DFT results

## ordered GaSb0.5P0.5 [P-4m2]
HSE06 results
remark: doubtful: it includes the strain energy of another functional's geometry
ΔE_mix vs. F-43m GaP and F-43m GaSb: 80.49 meV atom⁻¹

## ordered GaSb0.125P0.875 [F-43m]
r²SCAN+D3(BJ)-ATM results
ΔE_mix vs. F-43m GaP and F-43m GaSb: 42.45 meV atom⁻¹

## Ga4Sb3P [P-43m]
PET-MAD-S 1.6 (machine-learned potential) results
ΔE_mix vs. F-43m GaP and F-43m GaSb: 51.67 meV atom⁻¹

## Ga4SbP3 [P-43m]
LDA results
ΔE_mix vs. F-43m GaP and F-43m GaSb: 51.61 meV atom⁻¹